Simulation summary

Calculations on hydroxylated α-Al2O3(1-102), with 4.1 terminal OH and 4.1 bridging OH per nm², after adsorbing 4.9 HCl per nm² (1.22 nm² cell) with r2SCAN+rVV10 (remark: from a provisional projection; the starting surface has a lower form) yield an average Cl–Al ICOHP of added Cl bonded to 1 Al of -5.60 eV and an ICOBI-derived mean bond order of Cl–Al bonds formed by added Cl having 1 Al in the first coordination shell of 0.60.

With r2SCAN+rVV10, we obtain for AlN(10-10) + 2.2 Cl/nm² (adsorbed on the bare surface) (0.93 nm² cell) (remark: from a provisional projection) an average Cl–Al ICOHP of added Cl bonded to 1 Al of -7.39 eV and an ICOBI-derived mean bond order of Cl–Al bonds formed by added Cl having 1 Al in the first coordination shell of 0.85.